First-principles data

Rh2O3(II)-type Al2O3 | r²SCAN | static dielectric constant 12 [experiment: Al2O3 (α, corundum, R-3c): static permittivity = 9.8]